Compound & Space group & System & Method & Remark & Result & measured \\
\hline
BaAl$_2$SnO$_6$ & R32 & - & DFT-PBEsol & - & formation energy -2.40 eV per atom & - \\
indium monoantimonide (InSb) & P4/nmm & - & PBE+D3(BJ) & - & density 7.122 g/cm³; mean distance to the nearest neighbour 3.024 Å; lattice constant a 4.839 Å; lattice constant c 4.711 Å; mean distance from the Sb site to its 4 nearest neighbours 3.024 Å & InSb (F-43m): density 5.775 g/cm³ (298 K) \\
GaAlO$_3$ & R3c & +0.5% uniaxial strain along [1-100] & MACE-MPA-0 (machine-learned potential) & - & energy relative to the unstrained cell 0.229 meV/atom; uniaxial stress, positive in tension 1.581 GPa & - \\
CsLuC2O6 & C2/c & at 20 GPa & PBE+D3(BJ) & doubtful & hole mass (harmonic mean over directions) 2.729 m_e & - \\
Nb$_2$CS$_2$ & - & sheet, +2% uniaxial strain along a shortest lattice vector & DFT (LDA) & - & mean distance to the nearest neighbour 2.307 Å; height between the outermost atoms 5.585 Å; shortest distance from S to its first shell of neighbours 2.471 Å; longest distance from S to its first shell of neighbours 2.480 Å; transverse strain in the plane -0.446 % & - \\
Ca3Pb3Nb4S16 & C2/m & - & DFT-PBE & - & electron effective mass 0.81 electron masses & - \\
AuTlTe2 & I-4m2 & -0.75% biaxial strain in the (001) plane & revPBE & - & calculated band gap 0.00 eV & - \\
copper (Cu) & Fm$\bar{3}$m & - & PET-OMat-S (machine-learned potential) & - & bulk modulus 145 GPa & bulk modulus 137 GPa (fcc) \\